Computed values

compound, symmetry, case, method, remark, theoretical band gap [eV]
AlGa2AsS3, Cm, -, HSE06, -, 2.08
UNa2O3, C2/m, -, r²SCAN, doubtful, 0.00
Co6PdNi, P3m1, "(11-20) surface, 6.3 Å film", HSE06, -, 0.00
Ni4Fe, I4/m, -, PBEsol+SOC, -, 0.00
WSnS2Se2, Cm, -, LDA, -, 0.00
RuFeP4, P2/m, "(110) surface, 7.3 Å film", r²SCAN, -, 0.00
ZnCd2SeTe2, Cmc2_1, "(010) surface, thickness t = 11.4 Å", GGA-PBEsol, -, 1.30
HgSr2AsSb, Cmc2_1, "(100) surface, thickness t = 6.9 Å", GGA-PBEsol, -, 0.92